crystal, symmetry, method, remark, energy of formation [eV per atom]
AlTlCu2S3Se, P1, r2SCAN+D3(BJ)+SOC, -, -0.6
InCoFeV, F-43m, r2SCAN meta-GGA, not the ground state; doubtful, 0.1